formula, system, functional, remark, added area-specific resistance vs. the undoped boundary [fΩ m²], resistance-area product [fΩ m²], mean electron reflection probability [%], Landauer conductance per unit cross-sectional area [×10¹⁵ S/m²]
S segregated to the Σ3 (111)[1-10] symmetric tilt GB in body-centred cubic Mo, "interstitial segregant, 5.82 atoms/nm² of boundary", r2SCAN + Landauer transport, this method missed its lab check on pure metals' clean boundaries; the solute changed the boundary's structure; may not be converged, 0.512, 1.30, 61.1, 0.4706